RPBE run on single Ni adatom on the Al-terminated surface of the CsCl-type NiAl(100) slab, ideal surface with the energetically preferred termination (remark: the same calculation in r2SCAN missed its lab check on pure metals' adatoms; this ideal face wouldn't be stable in equilibrium) finished: migration barrier = 0.86 eV
HSE06 hybrid DFT run on baddeleyite-type HfO2, W-for-Hf substitution (W_{Hf}), charge +1, spin 1/2, about C1 symmetry, nucleus: Hf with 7 O at 2.03 to 2.23 Å, 3.92 Å from the atom with the most spin finished: spin density integrated over the atom's Voronoi cell = 0.004 electrons, d-projected spin magnetization within the atom's PAW sphere = 0.004 electrons
RPBE//rev-vdW-DF2 run on adlayer of PhMe on Mo(110), A = 1.12 nm² (remark: not checked against measurements) finished: mean adsorption energy (per adsorbate, negative for favorable adsorption) at a surface density of 0.9 nm⁻² = -0.81 eV, mean adsorption energy (per adsorbate, negative for favorable adsorption) at a surface density of 1.8 nm⁻² = -0.64 eV, mean adsorption energy (per adsorbate, negative for favorable adsorption) at a surface density of 2.7 nm⁻² = 0.09 eV
RPBE on rescaled r²SCAN geometries run on Al2Pt [Fm-3m], interstitial F atom (F_{i}), HF and H2 partial pressures of 1 bar each, compound formation neglected (remark: not checked against measurements; a lower, broken-up form of the interstitial isn't counted) finished: common logarithm of the equilibrium F-to-host atom ratio in solid solution at 100 °C = -21.5, common logarithm of the equilibrium F-to-host atom ratio in solid solution at 400 °C = -13.5, common logarithm of the equilibrium F-to-host atom ratio in solid solution at 800 °C = -9.7
PBEsol (partly with r²SCAN force constants) + T-matrix and Boltzmann transport run on monoclinic ZrO2, V_Zr, defect charge -4, excluding free-carrier scattering, n_def = 1×10²⁰ cm⁻³, cell with a < b < c (remark: the same calculation in r2SCAN missed its lab check on dopants that give free carriers; the defect's scattering is probably a little low; the change in the bonds probably reaches beyond the atoms calculated; the host's anharmonic force constants fit less well than usual; a lower structure may have been missed; this charge state may not be the stable one) finished: lattice thermal conductivity κ_lat in the [100] direction at 300 K = 6.81 W/mK, κph (∥ b, T = 300 K) = 8.07 W/mK, lattice thermal conductivity perpendicular to the ab plane at 300 K = 6.15 W/mK
ωB97M-V//PBE0-D3(BJ) run on the gas-phase reaction Mg(SiMe3)2 → Mg(SiMe3) + SiMe3 (remark: not checked against measurements) finished: bond dissociation enthalpy (BDE) at 298 K = 228.6 kJ mol⁻¹, Gibbs energy change on reaction at 298 K and 1 bar = 179 kJ mol⁻¹, Gibbs energy change on reaction at 500 K and 1 bar = 142 kJ mol⁻¹, Gibbs energy change on reaction at 700 K and 1 bar = 106 kJ mol⁻¹
scalar-relativistic r²SCAN run on pair of neutral Sb and Te atoms in vacuum, lowest state found, φ defined by V(r) = (Z_1Z_2e²/4πε_0r)φ(r) (remark: not checked against measurements) finished: V(r)/[Z₁Z₂e²/(4πε₀r)] at a separation of 1.4 Å = 0.00214, V(r)/[Z₁Z₂e²/(4πε₀r)] at a separation of 1.5 Å = 0.00154, V(r)/[Z₁Z₂e²/(4πε₀r)] at a separation of 1.6 Å = 0.00109, V(r)/[Z₁Z₂e²/(4πε₀r)] at a separation of 1.8 Å = 0.000471, V(r)/[Z₁Z₂e²/(4πε₀r)] at a separation of 2 Å = 0.000117, V(r)/[Z₁Z₂e²/(4πε₀r)] at a separation of 2.2 Å = -7.29e-05
LAK run on CuPt7 [Fm-3m], after r2SCAN structural relaxation finished: vF (Fermi-surface average) = 5.61 ×10⁵ m/s
ωB97M-V//ωB97X-D3(BJ) run on gaseous Br2, name: bromine (remark: not checked against measurements) finished: vertical electron affinity = 1.32 eV, EA (adiabatic) = 2.61 eV
harmonic transition-state theory on r²SCAN+rVV10//rev-vdW-DF2 run on surface step H2O* + I* ⟶ HI* + OH* on NiSi2(111) terminated by Si (remark: the same calculation in rev-vdW-DF2 missed its lab check on barriers; a lower minimum lies just before the saddle; no saddle was found on the path) finished: log10 of the site-normalized forward rate constant in s⁻¹ at unit coverages, 200 °C = 11.4, log10 of the site-normalized forward rate constant in s⁻¹ at unit coverages, 300 °C = 11.7, log10 of the site-normalized forward rate constant in s⁻¹ at unit coverages, 400 °C = 11.9
r²SCAN with half a core hole run on InGaZnO4 with an amorphous structure, O atom (neighbours In at 2.11 Å (which has 5 O), In at 2.12 Å (5 O), In at 2.13 Å (5 O); 2.81 Å from the defect) at an O vacancy (charge 0; the missing O was bonded to 1 In, 1 Ga and 1 Zn; nearest metals Ga at 1.7 Å, Zn at 1.8 Å, In at 2.4 Å, Zn at 3.2 Å and In at 3.4 Å), broadened by 1 eV, energy scale aligned to the experimental peak of ZnO (remark: not checked against measurements; a learned potential made the glass) finished: O K-edge absorption cross section at the 1st of 3 peaks = 1.42 Mb, cross section at the 2nd of 3 maxima in the O K-edge NEXAFS = 0.65 Mb, O K-edge XANES peak cross-section (peak 3 of 3) = 0.55 Mb
r²SCAN+rVV10 run on SF6 adsorbed on bare bixbyite-structured Y2O3(111), molecularly adsorbed at 0.52 per nm² (remark: not checked against measurements; at best metastable, as a reacted form is lower in r2SCAN+rVV10) finished: adsorption energy (negative if bound) = -0.49 eV
r²SCAN+rVV10 run on PH2(tBu) adsorbed on hydroxylated α-Al2O3(0001), with 15.3 bridging OH per nm², coverage 0.73 per nm², intact finished: closest nonbonded contact between adsorbate P and surface H = 2.63 angstrom
ωB97X-D3(BJ) run on gaseous TaF4(OSiMe3)⁻, doublet, anion of: tetrafluoro(trimethylsiloxo)tantalum finished: maximum Hirshfeld spin population on a single F atom = 0.04, Hirshfeld spin population on the trimethylsiloxo ligand = 0.07
r²SCAN+rVV10//rev-vdW-DF2 run on Br(ads) layer on the Mo/Si-terminated (110) facet of tetragonal MoSi2, A = 1.25 nm² (remark: not checked against measurements; the surface itself rearranges) finished: average formation energy per adsorbed species at 8.8 per square nanometre, relative to Br2 in the gas phase = -1.68 eV, average formation energy per adsorbed species at 9.6 per square nanometre, relative to Br2 in the gas phase = -1.61 eV, average formation energy per adsorbed species at 10.4 per square nanometre, relative to Br2 in the gas phase = -1.44 eV
DFT-LDA run on zinc blende ZnO with Cd on 41.7% of the cation sites, stress-free, one quasi-random Zn28Cd20O48 cell (remark: not checked against measurements) finished: total energy relative to the wurtzite structure = 8.9 meV per formula unit
rev-vdW-DF2 run on CH3NC(CH3)NCH on CsCl-structured RuSi(110), mixed Ru/Si termination (remark: this method missed its lab check) finished: formation energy relative to CH4(g), NH3(g) and H2(g) = 4.43 eV
r²SCAN+rVV10 run on Fe adatom on free-standing 1L 1H-MoSe2 with one top-face Se atom exchanged for O, adatom arriving from the upper side, at its relaxed position (remark: this method missed its lab check) finished: height above the mid-plane of the sheet = 2.63 angstrom
r²SCAN on HSE06 geometries run on antiferrodistortive TiSrO3, Cu-for-Ti substitution (Cu_{Ti}), charge -2, spin 1/2, about C1 symmetry, nucleus: Ti with 6 O at 1.86 to 2.06 Å, 3.84 Å from the atom with the most spin, mean of 2 alike (remark: some of the distortion may be the host's own) finished: spin density integrated over the atom's Voronoi cell = 0.015 electrons
ωB97M-V//ωB97X-D3(BJ) run on SiBr⁺ + Br dissociation pathway of isolated SiBr2⁺ (remark: not checked against measurements) finished: reaction energy for dissociation at 0 K = 1.52 eV
CCSD(T)//ωB97X-D3(BJ) run on gaseous PtF, name: platinum monofluoride (remark: not checked against measurements; includes a large, rough spin-orbit shift) finished: vertical ionization energy = 9.98 eV, anion vertical detachment energy = 2.44 eV
HSE06 hybrid DFT run on C vacancy near the SiO2-covered polar faces of 4H-SiC, 1.3 Å from the SiO2/4H-SiC(0001) interface (Si face, interface 1), on the SiC side, site bonded to 4 Si (remark: one site in one model; the defect moves or rebonds away from this site; this method missed its lab check; includes rebonding) finished: fixed-geometry +2 → +1 level above the valence-band edge of 4H-SiC = 2.35 eV, energy gained by relaxing the defect in charge state +1 from the geometry of charge state +2 = 0.86 eV, fixed-geometry +1 → +2 level above the valence-band edge of 4H-SiC = 0.34 eV, energy gained by relaxing the defect in charge state +2 from the geometry of charge state +1 = 1.15 eV, 1D configuration coordinate offset ΔQ, charge states +2/+1 = 6.4 amu^½ Å
DFT-LDA run on perovskite CaTiO3:Mg,La (1 Mg_Ti + 2 La_Ca per 8 f.u.), lowest-energy configuration found, zero stress, space group P1, pseudocubic axes with a ≤ b ≤ c (remark: not checked against measurements) finished: unit-cell edge length a = 3.794 angstrom, b = 3.807 angstrom, lattice constant c = 3.808 angstrom, formula unit volume Vfu = 55.00 Å3
r²SCAN+rVV10 run on clean (010) surface of orthorhombic NiSi (Pnma setting with b < a and b < c), etch step CCl4(g) → CCl2 (on 2 Ni) + 2 Cl (each on 1 Si), where the CCl2 is held only through its Cl, with no bond from its C to the surface (CCl4 breaking its C-Cl bond), cell area 1.13 nm² (remark: not checked against measurements; the surface is metastable, as it has a lower form) finished: activation energy from the adsorbed state = 0.12 eV, energy of the TS referenced to the separated reactants = -0.64 eV, overall barrier (largest rise from any state to a later one) = 0.12 eV